Within HISS, an O vacancy with added NH near the interface of amorphous HfO2 on amorphous In2O3 (distance from interface 1 into the amorphous In2O3: 0.6 Å) (remark: one site in one model; the glass itself may hold the carrier; includes a wider rearrangement of the stack; the same calculation in HSE06 missed its lab check) is found to have a defect level (+2/0) above EV of a-In2O3 of 2.28 eV.